DFT results

crystal; symmetry; case; functional; remark; result
MgSbSe₂I (010) surface; C2/m; 6.1 Å film; LDA; -; CBM depth below vacuum 4.76 eV
LaYbSe₂S; Cmc2₁; -; HSEsol; doubtful: it includes the strain energy of another functional's geometry; excess enthalpy over a mechanical mixture of Cmcm LaYbS₃ and Cmcm LaYbSe₃ 25.12 meV per atom